crystal & symmetry & system & method & E$_{surf}$ [J/m²] \\
\hline
SiH & P-3m1 & (0001) slab & r2SCAN+rVV10 & 0.08 \\